Compound; Space group; Functional; Bulk modulus B [GPa]
Al₃P₂N; P3m1, No. 156; PBEsol; 102